Calculated properties

Within r²SCAN+rVV10, CO/GaSb(110), clean surface (molecular adsorption, coverage 0.63 nm⁻²) is found to have a shortest C-Ga bond length between adsorbate and surface of 2.11 Å and a largest adsorption-induced change in C-O bond length of 0.004 Å.